We ran HSE06 on r2SCAN geometries on a Ga atom (bonded to 5 O; 3.59 Å from the defect) at an O vacancy holding two H (charge +2; as one H on metal and a hydroxyl; the missing O was bonded to 1 Ga and 3 Zn; nearest metals Zn at 1.8 Å, Zn at 1.9 Å, Zn at 2.7 Å, Ga at 3.1 Å and In at 3.4 Å) in a-InGaZnO4 (remark: such values missed their lab check; a learned potential made the glass) and found that its nuclear quadrupole coupling constant C_Q of ⁷¹Ga is 23.5 MHz.